Simulation summary

crystal  case  theory  remark  areal density of contacts between zinc in the film and rhenium in the electrode [per nm²]  d$_{min}$(Zn_film–Re_electrode) [Å]  average Zn–Re contact length (Zn in the film, Re in the electrode) [Å]
a shorted capacitor of wurtzite ZnO (0001) between Re(0001) electrodes  8 cation planes thick, hcp Re strained to fit the film, single domain, at the interface that the polarization points toward  r²SCAN+rVV10  not checked against measurements; an interface reacted  25.9  2.77  2.83